First-principles data

PBEsol predicts that Zr4GaC2 (zirconium gallium carbide) (Cmcm) has an atomic volume of 16 Å3/atom.

r2SCAN gives the Fe-Co-Ni compound Fe2Co5Ni5 (P4/mmm) an atomic volume of 11 Å3/atom.